{"compound": "alpha-Al2O3", "space_group": "R-3c", "system": "Cd incorporated on the Al sublattice, charge +1, spin 1, about C3 symmetry, nucleus: Cd with 6 O at 2.04 to 2.15 Å, part of the defect, 2.15 Å from the atom with the most spin", "method": "DFT-HSE06", "remark": "the isotropic part lacks core polarization", "principal ¹¹¹Cd hyperfine value (smallest in size) [MHz]": 471, "principal ¹¹¹Cd hyperfine value (middle in size) [MHz]": 471, "principal ¹¹¹Cd hyperfine value (largest in size) [MHz]": 484}